finite-field PBEsol run on hydroxylated m-HfO2(-111) surface (OH coverage: 2.3 nm⁻² terminal, 2.3 nm⁻² bridging), those unreacted O-H bonds that were held in place (4 per cell) around the step OH* + MeSO3H → O3SMe* + H2O, slab model with a cell area of 1.3 nm² (remark: not checked against measurements; each bond is taken as a local mode) finished: summed infrared intensity of their stretches (before the step, field normal to the surface) = 104 km/mol